polar Pca2₁ HfO₂ containing Pb on 9.38% of cation sites together with compensating O-site vacancies on 4.69% of O sites, stress-free, one quasi-random Hf29Pb3O61 cell, uniform polarization reversal with the polar and spacer layers swapping roles; r2SCAN+rVV10 (remark: not checked against measurements); switching barrier Eb: 68.5 meV per formula unit; ΔE(reversed − initial), same dopant site occupancy: 53.3 meV per formula unit; spontaneous polarization Ps (half the switched charge along c): 43.1 μC/cm²
polar o-HfO₂ co-doped on the cation sublattice with Ga (12.5%) and Nb (12.5%), stress-free, one quasi-random Hf24Ga4Nb4O64 cell, uniform polarization reversal through the tetragonal structure; HSE06 on r2SCAN+rVV10 geometries (remark: not checked against measurements; the tetragonal structure is distorted); switching barrier Eb: 12.4 meV per formula unit
polar o-HfO₂ co-doped on the cation sublattice with Ca (6.25%) and Mo (6.25%), stress-free, one quasi-random Hf28Ca2Mo2O64 cell, uniform polarization reversal with oxygen crossing the cation planes, through Pbcm; DFT (r2SCAN) (remark: not checked against measurements); switching barrier Eb: 157.6 meV per formula unit; ΔE(reversed − initial), same dopant site occupancy: 3.0 meV per formula unit; spontaneous polarization Ps (half the switched charge along c): 69.9 μC/cm²
Pca2₁ ZrO₂ with Ce on 12.5% of cation sites, the dopants filling neighbouring cation planes one after another along a, stress-free, Zr28Ce4O64 cell, uniform polarization reversal through the tetragonal structure; r2SCAN+rVV10 (remark: not checked against measurements); switching barrier Eb: 25.3 meV per formula unit; ΔE(reversed − initial), same dopant site occupancy: -0.1 meV per formula unit; spontaneous polarization Ps (half the switched charge along c): 50.1 μC/cm²
polar Pca2₁ ZrO₂ containing B on 6.25% of cation sites together with compensating O-site vacancies on 1.56% of O sites, stress-free, one quasi-random Zr30B2O63 cell, uniform polarization reversal through the tetragonal structure; r2SCAN+rVV10 (remark: not checked against measurements; the saddle didn't fully converge; the band's highest image may be no saddle; the tetragonal structure is distorted); switching barrier Eb: 69.5 meV per formula unit
HfO₂ in the polar orthorhombic Pca2_1 structure with Al replacing 12.5% and Ti replacing 6.25% of the cations, charge-balanced by vacancies on 3.12% of the O sites, stress-free, one quasi-random Hf26Al4Ti2O62 cell, uniform polarization reversal with oxygen crossing the cation planes, through Pbcm; DFT (r2SCAN) (remark: not checked against measurements; the polar phase is strongly distorted); switching barrier Eb: 183.3 meV per formula unit; ΔE(reversed − initial), same dopant site occupancy: 32.9 meV per formula unit; spontaneous polarization Ps (half the switched charge along c): 89.0 μC/cm²
wurtzite AlN with 4.17% Gd on the cation sublattice, stress-free, one quasi-random Al46Gd2N48 cell, lowest unconstrained path found for polarization reversal in 48 formula units; DFT (LDA) (remark: not checked against measurements); switching barrier Eb: 85.1 meV per formula unit
Ti-alloyed polar Pca2₁ Hf₀.₅Zr₀.₅O₂ with Ti on 6.25% of cation sites, (001) film at -1% biaxial strain, one quasi-random Hf15Zr15Ti2O64 cell, uniform polarization reversal with the polar and spacer layers swapping roles; DFT (LDA) (remark: not checked against measurements); switching barrier Eb: 59.7 meV per formula unit; ΔE(reversed − initial), same dopant site occupancy: 0.0 meV per formula unit; spontaneous polarization Ps (half the switched charge along c): 60.3 μC/cm²
Al-doped polar orthorhombic (Pca2_1) Hf₀.₅Zr₀.₅O₂ with Al on 6.25% of cation sites, compensating vacancies on 1.56% and uncompensated vacancies on 3.12% of the O sites, stress-free, one quasi-random Hf15Zr15Al2O61 cell, lowest unconstrained path found for polarization reversal in 32 formula units; r2SCAN+rVV10 (remark: not checked against measurements; the saddle is unconfirmed; a path that begins at a vacancy wasn't tried); switching barrier Eb: 67.8 meV per formula unit
polar orthorhombic (Pca21) ZrO2 with Cr on 6.25% of the cation sites and compensating vacancies on 1.56% of the O sites, stress-free, one quasi-random Zr30Cr2O63 cell, uniform polarization reversal with the polar and spacer layers swapping roles; r2SCAN+rVV10 (remark: not checked against measurements); switching barrier Eb: 34.9 meV per formula unit; ΔE(reversed − initial), same dopant site occupancy: 19.3 meV per formula unit; spontaneous polarization Ps (half the switched charge along c): 45.7 μC/cm²
polar orthorhombic (Pca21) Hf0.5Zr0.5O2 with Sc on 6.25% of the cation sites and compensating vacancies on 1.56% of the O sites, (111) film at 0% biaxial strain, one quasi-random Hf15Zr15Sc2O63 cell, uniform polarization reversal through the tetragonal structure; DFT (LDA) (remark: not checked against measurements); switching barrier Eb: 42.8 meV per formula unit; ΔE(reversed − initial), same dopant site occupancy: 5.6 meV per formula unit; spontaneous polarization Ps (half the switched charge along c): 52.6 μC/cm²
polar orthorhombic (Pca21) HfO2 with La on 6.25% of the cation sites and W on 3.12% of the cation sites, stress-free, one quasi-random Hf29La2WO64 cell, uniform polarization reversal with the polar and spacer layers swapping roles; DFT (r2SCAN) (remark: not checked against measurements; another path to the same state is lower); switching barrier Eb: 48.7 meV per formula unit
polar Pca2₁ HfO₂ containing Ba on 3.12% of cation sites together with compensating O-site vacancies on 1.56% of O sites, (111) film at 0% biaxial strain, one quasi-random Hf31BaO63 cell, lowest unconstrained path found for polarization reversal in 32 formula units; r2SCAN+rVV10 (remark: not checked against measurements); switching barrier Eb: 51.7 meV per formula unit
wurtzite Al₀.₆₇Sc₀.₃₃N with 16.7% Gd on the cation sublattice, stress-free, one quasi-random Al24Sc16Gd8N48 cell, uniform polarization reversal through the layered hexagonal structure; r2SCAN+rVV10 (remark: not checked against measurements); switching barrier Eb: 111.9 meV per formula unit; ΔE(reversed − initial), same dopant site occupancy: -0.6 meV per formula unit
polar Pca2₁ ZrO₂ containing Sc on 6.25% of cation sites together with compensating O-site vacancies on 1.56% of O sites, (001) film at -2% biaxial strain, one quasi-random Zr30Sc2O63 cell, uniform polarization reversal with the polar and spacer layers swapping roles; DFT (r2SCAN) (remark: not checked against measurements); switching barrier Eb: 39.0 meV per formula unit; ΔE(reversed − initial), same dopant site occupancy: 17.4 meV per formula unit; spontaneous polarization Ps (half the switched charge along c): 53.8 μC/cm²
wurtzite Al0.75Sc0.25N with B on 4.17% of the cation sites, stress-free, one quasi-random Al34Sc12B2N48 cell, lowest unconstrained path found for polarization reversal in 48 formula units; HSE06 on r2SCAN+rVV10 geometries (remark: not checked against measurements); switching barrier Eb: 59.1 meV per formula unit
wurtzite GaN with 16.7% Y on the cation sublattice, (0001) film at +1% biaxial strain, one quasi-random Ga40Y8N48 cell, uniform polarization reversal through the layered hexagonal structure; DFT (LDA) (remark: not checked against measurements); switching barrier Eb: 395.6 meV per formula unit; ΔE(reversed − initial), same dopant site occupancy: 1.9 meV per formula unit
polar orthorhombic (Pca21) ZrO2 with Mg on 3.12% of the cation sites and compensating vacancies on 1.56% of the O sites, (001) film at +1% biaxial strain, one quasi-random Zr31MgO63 cell, uniform polarization reversal with oxygen crossing the cation planes, through Pbcm; r2SCAN+rVV10 (remark: not checked against measurements); switching barrier Eb: 130.1 meV per formula unit; ΔE(reversed − initial), same dopant site occupancy: 0.0 meV per formula unit; spontaneous polarization Ps (half the switched charge along c): 66.9 μC/cm²
wurtzite GaN with Er on 8.33% of the cation sites, stress-free, one quasi-random Ga44Er4N48 cell, lowest unconstrained path found for polarization reversal in 48 formula units; DFT (LDA) (remark: not checked against measurements); switching barrier Eb: 105.0 meV per formula unit
polar HfO₂ (Pca2_1, No. 29) with 12.5% Al occupancy of the cation positions, the dopants grouped on adjoining sites and 3.12% of the O positions left empty to compensate, stress-free, Hf28Al4O62 cell, lowest unconstrained path found for polarization reversal in 32 formula units; r2SCAN+rVV10 (remark: not checked against measurements); switching barrier Eb: 47.2 meV per formula unit
wurtzite GaN with 4.17% Er on the cation sublattice, stress-free, one quasi-random Ga46Er2N48 cell, uniform polarization reversal through the layered hexagonal structure; DFT-PBEsol (remark: not checked against measurements); switching barrier Eb: 432.2 meV per formula unit; ΔE(reversed − initial), same dopant site occupancy: 0.0 meV per formula unit; spontaneous polarization Ps (half the switched charge along c): 131.1 μC/cm²
wurtzite GaN with 8.33% B on the cation sublattice, (0001) film at -2% biaxial strain, one quasi-random Ga44B4N48 cell, lowest unconstrained path found for polarization reversal in 48 formula units; DFT (r2SCAN) (remark: not checked against measurements); switching barrier Eb: 117.8 meV per formula unit
Ge-doped wurtzite GaN with Ge on 12.5% of cation sites and charge-compensating vacancies on 4.17% of cation sites, stress-free, one quasi-random Ga40Ge6N48 cell, lowest unconstrained path found for polarization reversal in 48 formula units; DFT (LDA) (remark: not checked against measurements); switching barrier Eb: 107.2 meV per formula unit
wurtzite GaN with Sc on 16.7% of the cation sites, (0001) film at -3% biaxial strain, one quasi-random Ga40Sc8N48 cell, lowest unconstrained path found for polarization reversal in 48 formula units; DFT-PBEsol (remark: not checked against measurements); switching barrier Eb: 108.2 meV per formula unit
Ce-alloyed polar Pca2₁ Hf₀.₅Zr₀.₅O₂ with Ce on 6.25% of cation sites, (001) film at 0% biaxial strain, one quasi-random Hf15Zr15Ce2O64 cell, uniform polarization reversal with oxygen crossing the cation planes, through Pbcm; r2SCAN+rVV10 (remark: not checked against measurements); switching barrier Eb: 148.6 meV per formula unit; ΔE(reversed − initial), same dopant site occupancy: 0.0 meV per formula unit; spontaneous polarization Ps (half the switched charge along c): 68.7 μC/cm²
polar orthorhombic (Pca21) HfO2 with In on 6.25% of the cation sites and compensating vacancies on 1.56% of the O sites, stress-free, one quasi-random Hf30In2O63 cell, uniform polarization reversal through the tetragonal structure; r2SCAN+rVV10 (remark: not checked against measurements); switching barrier Eb: 65.5 meV per formula unit; ΔE(reversed − initial), same dopant site occupancy: -1.6 meV per formula unit; spontaneous polarization Ps (half the switched charge along c): 50.0 μC/cm²
wurtzite AlN with Lu on 16.7% of the cation sites, (0001) film at -2% biaxial strain, one quasi-random Al40Lu8N48 cell, uniform polarization reversal through the layered hexagonal structure; HSE06 on r2SCAN+rVV10 geometries (remark: not checked against measurements); switching barrier Eb: 537.9 meV per formula unit
polar orthorhombic (Pca21) HfO2 with Ce on 6.25% of the cation sites, (001) film at +2% biaxial strain, one quasi-random Hf30Ce2O64 cell, uniform polarization reversal with the polar and spacer layers swapping roles; r2SCAN+rVV10 (remark: not checked against measurements; the path passes a structure below both polar states); switching barrier Eb: 18.6 meV per formula unit
Ti-alloyed polar Pca2₁ ZrO₂ with Ti on 3.12% of cation sites, stress-free, one quasi-random Zr31TiO64 cell, uniform polarization reversal through the tetragonal structure; DFT (LDA) (remark: not checked against measurements); switching barrier Eb: 36.8 meV per formula unit; ΔE(reversed − initial), same dopant site occupancy: 0.1 meV per formula unit; spontaneous polarization Ps (half the switched charge along c): 56.6 μC/cm²
wurtzite GaN with 41.7% Sc on the cation sublattice, the Sc atoms filling neighboring basal planes in turn, stress-free, Ga28Sc20N48 cell, uniform polarization reversal through the layered hexagonal structure; DFT (r2SCAN) (remark: not checked against measurements); switching barrier Eb: 164.1 meV per formula unit; ΔE(reversed − initial), same dopant site occupancy: -2.7 meV per formula unit
polar o-ZrO₂ co-doped on the cation sublattice with Ga (6.25%) and Nb (6.25%), stress-free, one quasi-random Zr28Ga2Nb2O64 cell, lowest unconstrained path found for polarization reversal in 32 formula units; r2SCAN+rVV10 (remark: not checked against measurements); switching barrier Eb: 15.9 meV per formula unit
wurtzite-type Al₀.₆₇Sc₀.₃₃N containing 8.33 at.% substitutional phosphorus on an anion basis, stress-free, one quasi-random Al32Sc16P4N44 cell, uniform polarization reversal through the layered hexagonal structure; HSE06 on r2SCAN+rVV10 geometries (remark: not checked against measurements); switching barrier Eb: 193.2 meV per formula unit